Computed values

KPrTe2(10-14) covered by TiN(100); r²SCAN+rVV10; shortest distance across the interface: 2.81 Å; interface dipole: -0.523 eV
Fm-3m Na2Se(111) on Fm-3m Na2S(111); r²SCAN+rVV10 with HSE06 band edges; ΔEv (film relative to the substrate): 0.623 eV; ΔEc (film relative to the substrate): -0.0154 eV
SrO(110)–Nb(110) interface; r²SCAN+rVV10 (remark: this method failed a lab check: a work of adhesion's change between two substrates); W_sep: 1.80 J m-2; W_adh (upper limit 2 × metal surface energy): 1.80 J m-2; wetting angle θ: 106 °
Pnma BaCO3(101) on F-43m AlP(100); r²SCAN+rVV10 with HSE06 band edges; ΔEv (film relative to the substrate): -3.09 eV; ΔEc (film relative to the substrate): 0.909 eV
LiRhO2(0001)/AgCl(110) interface; r²SCAN+rVV10 with HSE06 band edges; ΔEv (film relative to the substrate): 0.288 eV; ΔEc (film relative to the substrate): 1.31 eV
Al0.125Ga0.875As0.25P0.75/GaAs0.5625P0.4375 (substrate: GaAs(001)); HSE06 with spin–orbit coupling; ΔEc (second layer relative to the first layer): 0.136 eV; ΔEv (first layer relative to the second layer): -0.152 eV; theoretical energy gap of the first layer: 1.69 eV; theoretical energy gap of the second layer: 1.67 eV
KNdS2(10-14) covered by Ag(110); r²SCAN+rVV10 (remark: this method failed a lab check: work of separation); W_sep: 1.02 J m-2
ordered AgGa0.5Al0.5Te2 in I-4; DD-r²SCANH with spin-orbit coupling; theoretical electronic band gap: 1.6 eV